DFT results

Crystal; Symmetry; System; Method; Remark; Result
4H-SiC; -; pair made of a Si antisite on the C site and interstitial F (Si_C–Fᵢ), in its lowest form at each charge; DD-r2SCAN; not checked against measurements; "relaxation volume of the defect with charge +1, electron chemical potential at the VBM 22.4 Å³; relaxation volume at charge +1, Fermi level at the bottom of the conduction band 22.8 Å³; biaxial strain coefficient of the formation energy ((001) plane, tensile strain positive) in charge state +1, Fermi energy at the valence-band maximum -528 meV/%; dE_f/dε for uniaxial stress ∥ [100] (ε > 0 in tension, q = +1, E_F = E_VBM, min. over orientations) -225 meV/%; maximum strain derivative of the defect formation energy over orientations, uniaxial tension along [100], charge state +1, Fermi level at the VBM -203 meV/%"
Al; Fm-3m; Rh on Al's site; optB86b-vdW on r2SCAN geometries; not checked against measurements; heat of solution of Rh from bulk rhodium -1.95 eV
TiO₂; P4₂/mnm; decohesion between adjacent (001) planes, rutile-type structure, with a stepped cut in a cell of 4.60 × 9.19 Å; r2SCAN+rVV10 on r2SCAN geometries; "not checked against measurements; may depend on the slab's thickness"; work of cleavage into two relaxed surfaces with the energetically most favourable structure found at the r2SCAN level 3.45 J m⁻²
hydroxylated monoclinic HfO₂ (1̄11) facet with 2.3 terminal OH and 2.3 μ-OH groups per nm²; -; "N atom (in C4H12N2Sb; bonded to 2 C and Sb, and to Hf of the surface; one of 2 alike) of the adsorbed product of the step O-H* + Sb(NMe2)3 → O-Sb(NMe2)2* + HNMe2, coverage 0.76 per nm²"; r2SCAN ΔSCF on r2SCAN+rVV10 geometries; "its lab check passed, but had no case like this; the product may have lower forms; less sure, as electrons probably drifted into a level that the hole pulls down"; binding energy E_b of the nitrogen 1s level with respect to the vacuum level of the surface without adsorbates (calibrated to one measured line) 403.85 eV